DFT results

the reaction Ir(CH2CHCH2)* → Ir* + CH2CHCH2* on Si-terminated IrSi(011) (axes b < a < c)
functional: harmonic transition-state theory on r2SCAN+rVV10//rev-vdW-DF2
remark: the same calculation in rev-vdW-DF2 missed its lab check on barriers; the surface itself rearranges; the barrier may be far too high, as the path may not begin at the reactant's lowest pose
log10 of the forward rate constant in s⁻¹ (200 °C): -5.9
log10 of the forward rate constant in s⁻¹ (300 °C): -2.6
log10 of the forward rate constant in s⁻¹ (400 °C): -0.3
log10 of the backward rate constant in s⁻¹ (300 °C, per site at unit coverages): 4.7